Simulation summary

PBE0-D3(BJ)//ωB97X-D3(BJ) run on gas-phase dissociative ionization e⁻ + Zn(NHtBu)2 → Zn(NHtBu) + NHtBu⁺ (rearranged) + 2 e⁻ (remark: not checked against measurements) finished: 0 K thermochemical threshold energy = 8.20 eV
r2SCAN-D4//ωB97X-D3(BJ) run on Cl⁻ formation from gaseous MoFCl by electron-induced ion-pair dissociation, leaving MoF⁺ (remark: not checked against measurements) finished: 0 K thermochemical threshold energy = 8.76 eV
r2SCAN-D4//ωB97X-D3(BJ) run on I-loss channel forming HfI2⁻ in DEA to gaseous HfI3 (remark: not checked against measurements; includes a large, rough spin-orbit shift) finished: 0 K thermochemical threshold energy = 2.52 eV
CCSD(T)//ωB97X-D3(BJ) run on H⁻ formation from gaseous RhH(PF3) by electron-induced ion-pair dissociation, leaving Rh(PF3)⁺ (remark: not checked against measurements) finished: 0 K thermochemical threshold energy = 10.02 eV